Computed values

When polar orthorhombic (Pca21) HfO2 with Ho on 12.5% of the cation sites and compensating vacancies on 3.12% of the O sites (stress-free, one quasi-random Hf28Ho4O62 cell) is calculated with HSE06, the mean static permittivity (at fixed strain) is 21.7, the static permittivity along the long axis a (at fixed strain) is 18.8, the static permittivity along b (at fixed strain) is 21.9 and the static permittivity along the polar axis c (at fixed strain) is 24.4.

When the WCl* to W* + Cl* step over Si-terminated tetragonal WSi<sub>2</sub>(112) pre-covered by Si at 12.1 per nm² (cell cross-section 1.24 nm^2) is calculated with r2SCAN+rVV10//rev-vdW-DF2 (remark: this method puts whole depositions too far uphill; the surface itself rearranges; the layer rearranges into a higher form than its reference, and a lower one may exist), the reaction energy (each species adsorbed separately) is -0.40 eV.